PBEsol+DMFT at 600 K with U = 7.3 eV predicts that CrCO3 (space group C2/m) (u: 7.3, double counting: following, kelvin: 600) has a magnetic-ion PDOS normalized to the total DOS at the poorer DMFT gap edge (0 when the gap is absent or determined by a wide band) of 53 %.